isolated neutral Ta–Hg diatomic system, most stable electronic state found, E = 0 for the dissociated atoms by scalar-relativistic LDA (remark: not checked against measurements; lacks spin-orbit coupling, which matters here) -> V(r = 2 Å) 3.514 eV, V(r = 2.2 Å) 0.795 eV, V(r = 2.4 Å) -0.328 eV, V(r = 2.6 Å) -0.707 eV, V(r = 2.8 Å) -0.756 eV
an isolated pair of neutral Ta and Pb atoms, lowest electronic state found, relative to the separate atoms by scalar-relativistic r2SCAN (remark: not checked against measurements; lacks spin-orbit coupling, which matters here) -> V(r = 2 Å) 3.167 eV, V(r = 2.2 Å) -0.251 eV, V(r = 2.4 Å) -1.700 eV